Simulation summary

At the r²SCAN+rVV10 level, La3InSe6 (Cmc21) shows a heat of formation of -1.93 eV/atom.
At the DFT (r2SCAN) level, Sc1 Si6 Ti2 (Cmcm) shows a heat of formation of -0.53 eV/atom.